Computed values

According to LDA, HgPO2I (P2_1/m) has a volume of 18.3 Å³ per atom. At the PBEsol level, CuGaSeS (Cc) shows a volume of 19.8 Å³ per atom. At the r2SCAN+D3(BJ) level, In2Ga2SeS2Te (Cm) shows a volume of 26.9 Å³ per atom. According to PET-MAD-S 1.6 (machine-learned potential), AlAgZn (P-6m2) has a volume of 16.3 Å³ per atom.